First-principles data

Crystal; Space group; System; Method; Remark; Result
bare cubic TaN(100), distorted; -; "surface Ta atom (bonded to 5 N, and to F of the adsorbate; 0.7 Å below the adsorbate-free surface's top heavy atom) beside intact adsorbed hexafluorobutadiene, coverage 0.65 per nm²"; r2SCAN on r2SCAN+rVV10 geometries; "the thin slab distorts; the surface is metastable, as it has a lower form; at best metastable, as a reacted form is lower"; "Bader effective charge of tantalum in the ground state 1.92 e; Bader atomic charge q(Ta) in the core-hole final state, hole charge counted 1.42 e"
TiN(001)/amorphous Ta2O5/TiN(001) with an excess of 5.2 O atoms nm⁻²; -; "Ta atom (bonded to 1 N at 1.88 Å and 4 O at 1.90 to 2.04 Å; bonded to the added N; 3.8 Å into the amorphous Ta2O5 from the electrode's outer plane) at N on O's site (2.0 Å into the amorphous Ta2O5 from the electrode's outer plane) in a stack"; DFT-r2SCAN; one small model of the interface; "Bader atomic charge Q_B(Ta) in the electronic ground state 2.91 e; number of screening electrons drawn onto the core-hole atom in states within roughly 1 eV of the Fermi energy 0.28"
trigonal diniobium nitride; P-31m, trigonal; Ta diffusing interstitially; DFT-r2SCAN; -; "QTAIM (Bader) net atomic charge of Ta at the saddle point 0.26 e; Ta magnetic moment at the saddle point 0 Bohr magnetons; defect relaxation volume in the saddle-point configuration 21.5 Å³; minimum Ta-N distance at the transition state 2.09 Å; minimum Ta-Nb distance at the transition state 2.34 Å"
bare Ta(110); -; "surface Ta atom (bonded to H and 10 Ta, and to Si of the adsorbate; level with the adsorbate-free surface's top heavy atom) beside reacted SiH2Cl2 (split into SiH (on Ta), H (on Ta) and 2 × Cl (on Ta)), coverage 0.81 per nm²"; r2SCAN on r2SCAN+rVV10 geometries; other products may be lower; "Bader effective charge of tantalum in the ground state 0.26 e; Bader atomic charge q(Ta) in the core-hole final state, hole charge counted -0.51 e"
Ru(0001) with 1 ML of H in fcc sites; -; "Ta atom (in C16H40N4Ta, which has no bond to the surface; bonded to 4 N) of reacted Ta(NtBu)(NEt2)3 (turned into C16H40N4Ta (with H from the slab, with no bond to the surface)), surface coverage 0.63 nm⁻²"; r2SCAN on r2SCAN+rVV10 geometries; other products may be lower; Bader effective charge of tantalum in the ground state 2.35 e
extra Ta atom in OSG (SiCOH) in which one quarter of the bridges are CH2; -; q = 0, mean over supercells; DFT-r2SCAN; the glass is a bond-switching model; "q_Bader(Ta) at the migration saddle 1.35 e; total spin moment at the transition state (TS) of the hop 1 Bohr magnetons; d_min(Ta–X), X = any atom, migration saddle point 1.87 Å; transition-state strain energy of the glass matrix for migration 7.19 eV"
RuAl; Pm-3m; Ta migration by the vacancy mechanism, starting from Ta on Ru's site and a vacancy of Ru, whose lowest pair has Ta moved to Al's site; DFT-r2SCAN; -; "QTAIM (Bader) net atomic charge of Ta at the saddle point 1.06 e; Ta magnetic moment at the saddle point 0 Bohr magnetons; defect relaxation volume in the saddle-point configuration 11.5 Å³; minimum Ta-Ru distance at the transition state 2.41 Å; minimum Ta-Al distance at the transition state 2.81 Å"
Si(100)-(2×1), with one Cl on each dimer atom; -; "Ta atom (in F5Ta; bonded to 5 F, and to Cl of the surface) of reacted TaF5 (turned into ClF5Ta (with Cl from the slab, on Si)), coverage 0.85 per nm²"; r2SCAN on r2SCAN+rVV10 geometries; other products may be lower; Bader effective charge of tantalum in the ground state 3.03 e
Si0.5Ge0.5(100)-(2×1), with one H on each dimer atom; -; Ta atom (bonded to H and 5 Cl) of intact adsorbed TaCl5, coverage 0.82 per nm²; r2SCAN on r2SCAN+rVV10 geometries; "one random arrangement of the alloy; less sure, as electrons probably drifted into a level that the hole pulls down"; "Bader atomic charge q(Ta) in the core-hole final state, hole charge counted 2.14 e; change in adsorbate Bader electron population from the ground state to the core-hole state (overestimates electron transfer) 0.31"